Simulation summary

first transition state in the aqueous cleavage of the Si-O bond of Si(CH2NH2)(OH)2-OSiH3 (a cluster model of a low-k film or a silane's monolayer) by acid hydrolysis with H3O⁺, 3 further explicit waters, etchant at 1 mol/L, associative path; at this point: Si-O forms and 2 H transfers / B3LYP-D4/C-PCM / internuclear distance of the scissile Si–O bond to the leaving group: 1.762 angstrom / magnitude of the imaginary wavenumber: 626 cm^-1 / d(Si–O) of the forming bond: 1.810 angstrom / ∠(forming bond, bond to LG): 177 deg
CH3N(CH2)CH2C(CH2)O* → CH2N(CH2)CH2C(CH2)O* + H* on Cu(111) / rev-vdW-DF2 / stretched C-H bond length in the TS geometry (bond breaking): 1.80 angstrom / rigid-slab imaginary frequency at the first-order saddle point, given as a positive number: 657 cm^-1 / net adsorbate charge at the transition state from Bader analysis: -0.65 e / zero-point energy contribution to the forward activation barrier: -0.19 eV
zircon-type HfSiO4, point defect In_Si / DD-RSH-CAM (remark: this method missed its lab check) / transition level ε(3-/-) measured from the VBM: 7.39 eV / transition level ε(3-/-) measured down from the CBM: 1.48 eV
gas-phase dissociative ionization e⁻ + IrCp(C2H4) → IrCp + C2H4⁺ + 2 e⁻ / CCSD(T)//ωB97X-D3(BJ) (remark: not checked against measurements) / thermochemical threshold E_th(0 K): 13.44 eV
interstitial H in amorphous In-Zn-O with an In/Zn atomic ratio of 5/1, charge state q = +1, hydroxyl with r(O–In) = 2.14, 2.22, 2.33 Å and r(H···O) = 1.68 Å to the next O / DFT (r2SCAN) (remark: a learned potential made the glass; this method's wavenumbers just missed their lab check) / harmonic wavenumber of the O–H stretching mode: 2997 cm^-1 / r(O–H): 1.001 angstrom / Bader charge of H: 0.61 e
the reaction cyclo[C(C(CH)(CH3))CHCHC(CH2)CHCH]* → cyclo[C(C(C)(CH3))CHCHC(CH2)CHCH]* + H* on Ru(0001) / harmonic transition-state theory on rev-vdW-DF2 (remark: this method missed its lab check on barriers) / base-10 logarithm of the forward reaction rate constant in s⁻¹ at 200 °C: 11.0 / base-10 logarithm of the forward reaction rate constant in s⁻¹ at 300 °C: 11.3 / base-10 logarithm of the forward reaction rate constant in s⁻¹ at 400 °C: 11.6 / log10 k_b (s⁻¹ per site, unit coverages) at 300 °C: 7.8
bare hexagonal La2O3(0001), surface O atom (bonded to H and 3 La; 0.4 Å above the adsorbate-free surface's top heavy atom) beside reacted acetic acid (split into C2H3O2 (on La) and H (on O)), coverage 0.83 per nm² / PBEsol ΔSCF on r2SCAN+rVV10 geometries (remark: its lab check passed, but had no case like this; other products may be lower; a little less sure, as it converged slowly) / O 1s XPS binding energy referred to the vacuum level of the surface before adsorption and calibrated to a single measured peak: 535.99 eV
gaseous GeCl3(NCO)⁺, doublet, cation of: trichloro(isocyanato)germane / ωB97X-D3(BJ) / highest Hirshfeld atomic spin density on any Cl atom: 0.07 / Hirshfeld spin population on the isocyanato ligand: 0.91
a free-standing (101) film of 5 cation layers cut from tetragonal (P42/nmc) HfO2, indexed on a 3.6 × 3.6 × 5.2 Å cell, at +3% biaxial strain, bare, held to its symmetry / r2SCAN+rVV10 (remark: not checked against measurements; keeps its phase only while its symmetry is held) / average cation Bader charge in cation layer 1 from the surface (averaged over both surfaces): 2.65 e / average cation Bader charge in cation layer 2 from the surface (averaged over both surfaces): 2.67 e / average cation Bader charge in cation layer 3 from the surface (averaged over both surfaces): 2.67 e
wurtzite AlN with Ca on 12.5% of the cation sites and compensating vacancies on 4.17% of the N sites, stress-free, one quasi-random Al42Ca6N46 cell / DFT-PBEsol (remark: the same calculation in r2SCAN+rVV10 missed its lab check) / in-plane optical dielectric constant (perpendicular to c): 5.15 / extraordinary component of the high-frequency dielectric tensor, E ∥ c: 5.38
amorphous SiO2 with 4.1 OH per nm², etch step (*O)2Si(OH)2 + H2O(g) + NH3(g) → (*O)Si(OH)3 + *OH + NH3(g) (H2O breaking the Si-O back bond, with NH3 as the proton's relay; once the site has reacted with 1 H2O), at the Si that starts bonded to O at 1.61, O at 1.63, O at 1.63 and O at 1.63 Å, whose 1.63 Å bond breaks, 1.45 nm² cell / r2SCAN+rVV10 (remark: one patch of a glass that a learned potential made; one site of one small amorphous model; the surface is metastable, as it has a lower form) / interatomic distance between the newly bonded Si and O atoms in the product: 1.64 angstrom / interatomic distance between the newly bonded O and H atoms in the product: 0.97 angstrom
gaseous GeCl3(dmae), name: trichloro(2-dimethylaminoethoxy)germane / r2SCAN-D4//ωB97X-D3(BJ) (remark: not checked against measurements) / vertical ionization energy: 9.45 eV / first adiabatic ionization energy (cation relaxes to a rearranged structure): 7.54 eV / adiabatic EA with rearrangement of the anion: 1.67 eV / vertical detachment energy (VDE) of the structurally rearranged anion: 2.95 eV
clean Si(001)-2×1 with a single Ge atom immediately beneath the site, reaction AsH3(g) → AsH2* + H* (dissociative adsorption) at the two atoms of one dimer (bare Si and bare Si), cell cross-section 2.36 nm² parallel to the surface / transition-state theory on HSE06-D3(BJ)//r2SCAN+rVV10 (remark: r2SCAN+rVV10 missed its lab check on barriers) / log10 k (s⁻¹) for barrier crossing from the adsorbed state, 400 °C: 8.3 / log10 k (s⁻¹) for barrier crossing from the adsorbed state, 600 °C: 9.3 / log10 k (s⁻¹) for barrier crossing from the adsorbed state, 800 °C: 9.9 / log10 k (s⁻¹) for barrier crossing from the adsorbed state, 1000 °C: 10.4
CNH2(a) → CNH(a) + H(a) on the Al-terminated (001) face of θ-CuAl2 / RPBE//rev-vdW-DF2 / forward activation barrier from the adsorbed reactant: 1.36 eV
bare RuAl(110), etch step CCl4(g) → CCl3 (on 1 Ru) + Cl (on 1 Ru), where the CCl3 is held only through its Cl, with no bond from its C to the surface (CCl4 breaking its C-Cl bond), 1.00 nm² cell / r2SCAN+rVV10 (remark: r2SCAN+rVV10's magnetism here may be an artefact) / Bader atomic charge of the reacting aluminum atom in the transition-state structure: 1.78 e / Bader atomic charge of the reacting carbon atom in the transition-state structure: 0.40 e / Bader atomic charge of the reacting chlorine atom in the transition-state structure: -0.44 e
bare TiN(100), bis(ethylbenzene)molybdenum adsorbed on a full inhibitor layer of 3-hexyne (bound by hexyne → C6H9* + ½ H2; 2.8 per nm²), less one molecule per cell,, 1.78 nm² cell, gas at 10 Pa / transition-state theory on rev-vdW-DF2//r2SCAN+rVV10 (remark: not checked against measurements; a structure isn't fully relaxed; with estimated vibrations) / log10 θ_eq of the intact molecule at 250 °C, neglecting reactions: -7.2